Within TASK, the H interstitial at the SiO2/Si0.5Ge0.5(001) interface (Si0.5Ge0.5 strained to Si) (d = 1.1 Å from interface 2 into a-SiO2, bonding: 2 Si (q = +1), 1 Si (q = -1)) (remark: one site in one model; its rebonding leaves an atom further out short of a bond; its depth differs with its charge; the same calculation in HSE06 missed its lab check) is found to have an effective correlation energy U_eff at charge state 0 of 0.21 eV.
Within HSE06 on r2SCAN geometries, a Ga atom (bonded to 5 O; to 4 O without the defect; 3.05 Å from the defect) at an O vacancy (charge 0; the missing O was bonded to 2 In and 1 Ga; nearest metals Ga at 1.7 Å, In at 1.9 Å, In at 2.4 Å, In at 3.0 Å and Ga at 3.1 Å) in amorphous In-Ga-O with In:Ga = 2:1 (remark: such values missed their lab check; a learned potential made the glass) is found to have a C_Q(⁷¹Ga) of -18.7 MHz.
Within ωB97X-D3(BJ), the reactant complex (RC) for the ligand-exchange reaction GaH2(C2H5) + AlH3 → GaH3 + AlH2(C2H5) in the gas phase (spin multiplicity 1) is found to have a molar entropy at 298 K and 1 bar referenced to the isolated reactants of -156.8 J/(mol K), a length of the extra gallium-aluminum bond connecting the two reaction partners of 2.58 angstrom, a MBO of the extra Ga–Al bond between the two reactants of 0.36, a length of the extra hydrogen-aluminum bond connecting the two reaction partners of 1.74 angstrom, a MBO of the extra H–Al bond between the two reactants of 0.50 and a net charge of the first reactant fragment from Hirshfeld population analysis of 0.05 e.
Within r2SCAN meta-GGA, F substituting for O paired with Hf substituting for Si (F_O–Hf_Si) in low quartz (SiO2) (most favourable atomic arrangement for each defect charge) (remark: not checked against measurements) is found to have an ε(−1/+1) − E_v of 4.33 eV, a linear pressure coefficient of ε(+1/-1) − E_VBM of 65 meV/GPa and a shift per unit pressure of the (+1/-1) trap depth measured from the conduction band edge, E_C − E_T of 28 meV/GPa.
Within HSE06 on r2SCAN geometries, an O atom (bonded to 1 In and 2 Ga; 1.62 Å from the defect) at interstitial H (charge -1; as a hydroxyl; nearest metals Ga at 2.2 Å, Ga at 2.4 Å, In at 2.7 Å, In at 3.0 Å and Ga at 3.2 Å) in amorphous In-Ga-O with In:Ga = 1:5 (remark: such values missed their lab check; a learned potential made the glass; metals trap two of the electrons, and in HSE06 such forms are almost never as stable as charge +1; includes a lasting rearrangement of the glass) is found to have a ¹⁷O quadrupole coupling C_Q (eQV_zz/h) of 3.72 MHz.
Within HSE06 on r2SCAN geometries, a Ga atom (bonded to 4 O at 1.79 to 1.87 Å) in amorphous Ga-Zn-O with Ga:Zn = 5:1 (defect-free quenched configuration #8) (remark: such values missed their lab check; a learned potential made the glass; the sign means little, as η is near 1) is found to have a C_Q(⁷¹Ga) of -15.8 MHz.
Within CCSD(T)//ωB97X-D3(BJ), the bimolecular gas-phase exchange reaction SiH3N(CH3)2 + In(CH3)3 → SiH2(CH3)(N(CH3)2) + InH(CH3)2 (remark: not checked against measurements) is found to have a 298 K reaction enthalpy of -21.1 kJ/mol.
a bilayer of GaSe-type In2SeTe (Se-In-In-Te from the bottom) on GaSe-type In2SeTe (Te-In-In-Se from the bottom) in AbbA BccB stacking (sites lettered from the bottom, anions in capitals) was studied in r2SCAN+rVV10 (remark: not checked against measurements), where its vdW gap d_vdW (atomic plane to atomic plane) equals 3.040 angstrom, its dipole potential step (upper vacuum relative to lower vacuum) equals 24.7 mV, its ω_shear (rigid layers) equals 13.5 cm-1, its wavenumber of the rigid-layer breathing mode equals 22.0 cm-1, its mean on-site electrostatic potential of the top layer with respect to that of the bottom layer equals 22.9 mV and its Δn_e transferred from the lower to the upper layer equals -0.11 ×10¹² cm⁻².
Within DFT (PBEsol), the band of the symmetric Al-O stretch of OH bonded to two Al (one mode per cell) on amorphous Al2O3 with a surface OH density of 7.2 nm⁻² (cell covering 1.1 square nanometres) (remark: such values missed their lab check in r2SCAN+rVV10; one small patch, and a learned potential made the glass; less sure, as it couples to atoms that were held) is found to have a ν̃_harm of 620 cm-1.
the aqueous-phase reaction between Br2 and Zn(OH)(SH)(H2O)2 forming SHBr and ZnBr(OH)(H2O)2 (undissociated species, c = 1 mol/L, pure H2O as implicit solvent only) was studied in LC-ωPBE-D3(BJ)/SMD//B3LYP-D4 (remark: checked against only a few measurements), where its Δ_rG(25 °C) equals -99.6 kJ/mol.
Within LDA on rescaled PBEsol geometries, the (375) surface of TiN (space group Fm-3m) (unreconstructed, vicinal to Ti-ended (111), lowest-energy edge termination in PBEsol at midway chemical potentials, whose least coordinated atom is Ti with 3 neighbours, with 1 more N atom per period than the crystal and its terraces would have) (remark: not checked against measurements) is found to have a specific surface energy (chemical potentials midway between the pure elements' limits) of 3.6 J m-2.
An O atom (bonded to 1 In and 2 Ga at 1.84 to 2.11 Å) (the higher in coupling of 2 such) in amorphous In-Ga-O with In:Ga = 1:2 (defect-free quenched configuration #7) was studied in r2SCAN meta-GGA (remark: such values missed their lab check; a learned potential made the glass), where its ¹⁷O quadrupole coupling C_Q (eQV_zz/h) equals 4.04 MHz and its EFG asymmetry parameter η equals 0.57.
Within HSE06 hybrid DFT, interstitial H near the interface of amorphous SiO2 on β-Ga2O3(-201) (0.1 Å into the β-Ga2O3 from interface 2, bonded to 1 O at charge +1, bonded to 1 Ga at charge -1, Fermi level at the VBM of β-Ga2O3, against H2 molecules) (remark: one site in one model; not checked against measurements) is found to have a formation energy of the +1 charge state of -4.22 eV.
A Ga atom (bonded to 4 O; 3.10 Å from the defect) at interstitial H (charge -1; as H on metal; nearest metals Ga at 1.8 Å, In at 1.9 Å, Ga at 3.1 Å, Ga at 3.3 Å and Ga at 3.3 Å) in amorphous In-Ga-Zn oxide (In:Ga:Zn = 1:3:2) was studied in HSE06 on r2SCAN geometries (remark: such values missed their lab check; a learned potential made the glass; usually not the lowest form at this charge; includes a lasting rearrangement of the glass), where its C_Q(⁷¹Ga) equals -24.4 MHz.
Within DD-PBE0 on HSE06 geometries, Ba substituting for Hf paired with Ti substituting for Hf (Ba_Hf–Ti_Hf) in monoclinic HfO2 (space group P2_1/c) (charge -1, spin 1/2, about C1 symmetry, nucleus: Ti with 6 O at 1.85 to 2.18 Å, part of the defect, 2.97 Å from the atom with the most spin) (remark: this charge is never the stable one) is found to have a local spin population from Voronoi analysis of -0.005 electrons.
O migration by the interstitial mechanism in ZrB2 (space group P6/mmm) (at the highest saddle for diffusion in three dimensions, O next to 2 B and 3 Zr) was studied in r2SCAN meta-GGA, where its O Bader charge equals -1.34 e and its O Bader volume equals 7.8 Å^3.
Os substituting for Ir (Os_Ir) in IrO2 (space group P4_2/mnm) was studied in optB86b-vdW on r2SCAN geometries (remark: not checked against measurements), where its solution energy of Os relative to bulk Os and bulk Ir equals -0.56 eV.
An Al atom (bonded to 5 O at 1.76 to 1.95 Å; 2.2 Å from the defect's centre; 0.9 Å into the amorphous Al2O3 from the interface) at an O vacancy with added H (charge +3; 1.2 Å into the amorphous HfO2 from the interface) in a stack of amorphous HfO2 film on amorphous Al2O3 was studied in r2SCAN ΔSCF on HSE06 geometries (remark: atoms' shifts narrowly missed their lab check; one small model of the interface; includes a wider rearrangement of the stack; atoms move off their sites; the passivant doesn't stay bonded at the defect; the frozen core made Al's shifts 12% off in test molecules), where its Al 2p CLS vs. mean BE inside defect-free a-Al2O3 equals 0.43 eV.
Within rev-vdW-DF2//r2SCAN+rVV10, the removal of one surface atom as Rh(g) on F adsorbed on clean Rh(100), coverage 27.9 nm⁻² (simulation cell with a 1.15 nm² cross-section parallel to the surface) (remark: not checked against measurements; a rebuilt layer, which a real surface needn't reach; an upper bound; its electronic state is in doubt; r2SCAN+rVV10's magnetism here may be an artefact) is found to have a removal energy of the most easily removed site found, with surface species providing any ligands of 5.93 eV.
The etch reaction SnF4(s) + 2 HI(g) → SnF2I2(g) + 2 HF(g) of bulk SnF4 crystal (space group I4/mmm) was studied in r2SCAN+rVV10, where its ΔE_overall per atom removed equals 0.74 eV.
Au on a lattice site paired with Sn on a lattice site (Au_Si–Sn_Si) in diamond cubic Si (charge +1, spin 1, about C3v symmetry, nucleus: Si with 3 Si at 2.34 to 2.36 Å and 1 Au at 2.42 Å, 2.42 Å from the atom with the most spin, mean of 3 alike) was studied in DD-PBE0 on HSE06 geometries (remark: the ground state is unsure; the isotropic part lacks core polarization), where its ²⁹Si isotropic hf coupling (A_xx + A_yy + A_zz)/3 equals -27.1 MHz and its ²⁹Si dipolar hyperfine coupling T (A∥ = a_iso + 2T) equals -13.5 MHz.
a vacancy on an O site with H incorporated, near the interface of Al2O3 on In0.5Ga0.5As(001) with As termination (1.8 Å deep in a-Al2O3 from interface 1 (top As-terminated (001) surface of In0.5Ga0.5As)) was studied in HSE06 hybrid DFT (remark: one site in one model; one charge is only metastable; the glass itself may hold the carrier; this method missed its lab check), where its Fermi level position above the In0.5Ga0.5As VBM where the stable charge state changes between +1 and 0 equals 0.66 eV and its Fermi level position above the In0.5Ga0.5As VBM where the stable charge state changes between +1 and -1 equals 0.53 eV.
Within DD-PBE0 on r2SCAN geometries, an extra W atom in amorphous Al3O3N (charge 0, mean over cells) (remark: not checked against measurements; a learned potential made the glass; charge or spin leaves the guest in some cells; an electronic state is unsure; a lower path may be missing) is found to have an effective migration barrier over 10 Å, measured from the lowest site of 4.38 eV.
Within PBE0-D3(BJ)//ωB97X-D3(BJ), the gas-phase protolysis Nb(CH3)3Cl2 + HCOOH → Nb(HCOO)(CH3)3Cl + HCl (remark: the same calculation in ωB97M-V missed its lab check on transition metals' reaction enthalpies) is found to have a 298 K reaction enthalpy of 22.5 kJ/mol.